DFT results

lone Ag atom adsorbed on Cu(111) with both in-plane lattice constants expanded by 1.5%
functional: r2SCAN+rVV10
remark: this method missed its lab check on metal adatoms
E_ads (vs. isolated atom, negative = bound): -2.724 eV

low-cristobalite SiO2(101) carrying 4.9 single (Q³) SiOH groups per 100 Å², reaction O-BCl2* + H2 → O-BHCl* + HCl (co-reactant's ligand exchange; following O-H* + BCl3 → O-BCl2* + HCl; the grafted B is bonded to one O of the surface), 1.63 nm² cell
functional: transition-state theory on HSE06-D3(BJ)//r2SCAN+rVV10 with a ωB97M-V cluster correction
remark: r2SCAN+rVV10 missed its lab check on barriers
common logarithm of the reaction rate in s⁻¹ per open site under 1 Torr of reactant gas at 100 °C: -19.9
common logarithm of the reaction rate in s⁻¹ per open site under 1 Torr of reactant gas at 200 °C: -14.9
common logarithm of the reaction rate in s⁻¹ per open site under 1 Torr of reactant gas at 300 °C: -11.6
common logarithm of the reaction rate in s⁻¹ per open site under 1 Torr of reactant gas at 400 °C: -9.3

amorphous Ga2O3, O atom (of a hydroxyl; neighbours Ga at 1.90 Å (which has 5 O), Ga at 2.10 Å (6 O); H at 0.973 Å; 0.97 Å from the defect) at interstitial H (charge +1; as a hydroxyl; nearest metals Ga at 2.3 Å, Ga at 2.6 Å, Ga at 2.7 Å, Ga at 2.7 Å and Ga at 2.9 Å)
functional: r2SCAN ΔSCF
remark: a learned potential made the glass; without the cell's charged background, about 0.2 eV higher per unit of positive charge
O 1s chemical shift in binding energy, referenced to the average of all O sites in the defect-free film: 1.30 eV

neutral Si–O bond hydrolysis in Si(OSiH3)F2–OSiH3 (SiO2 cluster model) in water, no further explicit waters, etchant at 1 mol/L, direct path with no adduct
functional: ωB97M-V/SMD//B3LYP-D4
remark: this method missed its lab check
gas-phase electronic energy component of the Gibbs free energy of activation at 25 °C: 99.6 kJ mol⁻¹
implicit solvation contribution to the free energy barrier at 25 °C: -6.2 kJ mol⁻¹
zero-point correction to the Gibbs free energy barrier at 25 °C: 0.9 kJ mol⁻¹
thermal enthalpy contribution to the Gibbs free energy of activation at 25 °C: -5.4 kJ mol⁻¹
entropy correction (-TΔS) to the Gibbs activation energy at 25 °C: 37.1 kJ mol⁻¹

the reaction IrCl(CO)3* → Ir(CO)3* + Cl* on Al/Ir-terminated IrAl(110) precovered with 7.8 H per nm², 1.02 nm² cell
functional: rev-vdW-DF2
remark: this method missed its lab check on clean surfaces' barriers
apparent activation barrier, referenced to the gas-phase reactant: -2.82 eV

trimolybdenum silicide [Pm-3n, No. 223], freestanding nanowire (growth direction [110], diameter 0.64 nm), 15 atoms per repeat, as Mo11Si4
functional: PBEsol + non-self-consistent spin-orbit coupling on rescaled r2SCAN geometries
remark: functionals differ widely on its moments; its moments gain little, and may vanish with more k-points
density of states at the Fermi level: 0.990 states/(eV atom)

free-standing wurtzite (P6_3mc) ZnO(10-10) slab with 6 cation layers, 2×1 cell, bare, doped with 1 Ca for Zn per 34 Å² cell, dopants in the middle layers
functional: r2SCAN on r2SCAN+rVV10 geometries
remark: not checked against measurements
solution energy (taking up rock-salt CaO and giving off wurtzite ZnO): 0.545 eV per Ca
magnitude of the change in the vacuum-level step ΔE_vac due to doping: 0.15 eV

zinc-blende InP [F-43m], P on In's site next to P on In's site, charge +2, Cs symmetry, local vibrational mode: the 8th highest of 12 found about its light atoms, in a phonon gap
functional: DFT (r2SCAN)
remark: the defect has a further local mode, which wasn't calculated; further local modes may be missing; may depend on the cell's size and k-points
squared amplitude of the mode's normalized mass-weighted eigenvector on one P atom 2.23 Å from the defect's P: 0.21
mode kinetic-energy fraction on the defect's P with the larger nearest P-P separation: 0.15
share of the mode's kinetic energy on the defect's P with the shorter distance to its nearest P: 0.12
proportion of the vibrational mode's kinetic energy localised on the phosphorus neighbour with the greater share among the 2 at 2.25 Å from the defect's phosphorus: 0.11
proportion of the vibrational mode's kinetic energy localised on the phosphorus neighbour with the greater share among the 2 at 2.28 Å from the defect's phosphorus: 0.05
mode localisation by kinetic energy fraction on the more weakly participating of 2 P neighbours 2.25 Å from the defect's P: 0.05

Mn substituting for Co at the coincidence interface of Si-terminated CoSi2(111) with N-terminated wurtzite AlN(000-1), one solute atom per 1.10 nm², matched at 9:13 surface cells, rotated by 13.9°, AlN strained by 0.7% and 0.7%
functional: DFT (r2SCAN)
remark: not checked against measurements; an idealized interface, with no sites tried inside the AlN; the conductor would break within itself first; includes a transfer of charge that parted faces wouldn't have
surface segregation energy from a substitutional site in bulk CoSi2 to the AlN fracture surface (negative if favorable): -2.61 eV

orthorhombic antimony(III) selenide, Sb-site Gd, on the 4c site with 6 Se neighbours at a mean 2.95 Å
functional: r2SCAN+rVV10 with HSE06 band edges
zero-phonon energy for electron capture at a centre of charge +2: 0.83 eV

elementary step CH3CH(CH3)OH(ad) → CH3CH(CH3)O(ad) + H(ad) on acac-modified Mo(110) (ligand density 2.3 nm⁻²), 1.75 nm² cell, acac: acetylacetonate
functional: optB88-vdW//rev-vdW-DF2
remark: the same calculation in rev-vdW-DF2 missed its lab check on clean surfaces' barriers; the layer has a lower arrangement that the search missed; the clean surface's cell may differ in width
transition-state destabilization relative to the clean surface, both energies referenced to the gas (positive = less stable): 0.31 eV

amorphous In-Ga oxide (In:Ga = 2:1), O atom (bonded to 3 In and 1 Ga; 3.56 Å from the defect) at two interstitial H from a split H2 (charge 0; as one H on metal and a hydroxyl; the metals nearest to either H are In at 1.8 Å, Ga at 2.6 Å, In at 2.7 Å, In at 2.7 Å and In at 2.8 Å)
functional: DFT (r2SCAN)
remark: such values missed their lab check; a learned potential made the glass; the sign means little, as η is near 1
C_Q (e²qQ/h) of ¹⁷O: 1.49 MHz
electric field gradient asymmetry parameter: 0.98